First-principles data

| Crystal | Space group | System | Method | d(Sn–O) of the most stretched bond at shear strain γ = 0% [Å] | d(Sn–O) of the most stretched bond at shear strain γ = 1.4% [Å] | d(Sn–O) of the most stretched bond at shear strain γ = 3.5% [Å] | d(Sn–O) of the most stretched bond at shear strain γ = 7% [Å] | d(Sn–O) of the most stretched bond at shear strain γ = 10.5% [Å] | d(Sn–O) of the most stretched bond at shear strain γ = 14% [Å] |
|---|---|---|---|---|---|---|---|---|---|
| SnO2 | P42/mnm | rutile-type structure, in shear on (110) along [001], other stresses relaxed | r2SCAN | 2.060 | 2.061 | 2.063 | 2.069 | 2.081 | 2.097 |